Computed values

HSE06 predicts that PbHfF6 (Cmme) has a computed E_g of 6.63 eV.
HSE06+D3 predicts that RbAgTe (Pnma) has a computed E_g of 1.55 eV.
GW (G₀W₀@r2SCAN) predicts that V2O5 (Pmc21) has a computed E_g of 3.13 eV. In the lab, V2O5 (Pmmn) shows a band gap of 2.2 eV.
r2SCAN+U predicts that Cr2O3 (Ia-3) has a computed E_g of 1.75 eV. When Cr2O3 (R-3c) is measured, the band gap is 3.4 eV.
HSE06 gives TbOI (P4/nmm) (remark: 4f levels left out) a computed E_g of 4.50 eV.
GW (G₀W₀@r2SCAN) gives Cs2SnAs2 (Ibam) (start: r²SCAN) a computed E_g of 1.92 eV.
HSE06 gives AgReO4 (Cmcm) a computed E_g of 3.76 eV.
HSE06 gives Na2PdP2 (P4/mbm) a computed E_g of 0.00 eV.
GW (G₀W₀@r2SCAN) gives IrSCl (Pmmn) (start: r²SCAN) a computed E_g of 1.01 eV.
r2SCAN gives MnRhGe (Pnma) a computed E_g of 0.00 eV.
HSE06 predicts that Mg4AlPS4 (I-4) has a computed E_g of 3.37 eV.
vdW-DF-cx gives Pd2PtTe4 (R-3m) a computed E_g of 0.00 eV.